crystal; symmetry; functional; remark; IrO2–WO2 mixing energy (P42/mnm endmembers as reference) [meV atom⁻¹]
IrWO4; I41md; HISS; doubtful: the cell and its end members may not have kept one structure; -227.9